Calculated properties

As2S3 (arsenic trisulfide) in P-1; PBE+D3(BJ); electron effective mass m* 0.62 m0